First-principles data

compound & system & theory & remark & net spin magnetization summed over all Hf sites [electrons] & net spin magnetization summed over all N sites [electrons] & net spin magnetization summed over all O sites [electrons] & net spin magnetization summed over all Ta sites [electrons] \\
\hline
ferroelectric orthorhombic HfO$_{2}$ & Ta atom occupying a Hf lattice site adjacent to a N atom occupying an O lattice site, defect charge +1, S = 1/2, O position (3 × Hf, d$_{avg}$ = 2.10 Å), ~C1 point symmetry & HSE06 & the electron may be partly the host's own & -0.01 & 0.83 & 0.19 & -0.01 \\